{"formula": "Mn4AlB5", "sg": "Cmcm", "xc": "r²SCAN", "shear elastic modulus [GPa]": 147, "Young's modulus of elasticity [GPa]": 353}
{"formula": "monoclinic Zr4W3Mo3Re2", "sg": "C2/m", "xc": "r²SCAN", "shear elastic modulus [GPa]": 81, "Young's modulus of elasticity [GPa]": 217}
{"formula": "KMnP3O9", "sg": "P-6c2", "xc": "r2SCAN+U", "shear elastic modulus [GPa]": 28, "Young's modulus of elasticity [GPa]": 73}
{"formula": "Ba9Sb2Te6", "sg": "R-3", "xc": "r2SCAN+rVV10", "shear elastic modulus [GPa]": 14, "Young's modulus of elasticity [GPa]": 36}
{"formula": "TlTaF8", "sg": "P-1", "xc": "r²SCAN", "shear elastic modulus [GPa]": 6, "Young's modulus of elasticity [GPa]": 16}
{"formula": "tetragonal BaTiP2", "sg": "P4/nmm", "xc": "r²SCAN", "shear elastic modulus [GPa]": 20, "Young's modulus of elasticity [GPa]": 53}
{"formula": "cubic CsNbO3 (cesium niobate)", "sg": "Fd-3m", "xc": "r2SCAN+rVV10", "shear elastic modulus [GPa]": 92, "Young's modulus of elasticity [GPa]": 227}
{"formula": "LiSb4Te4", "sg": "P-3m1", "xc": "r2SCAN+D4", "shear elastic modulus [GPa]": 16, "Young's modulus of elasticity [GPa]": 41}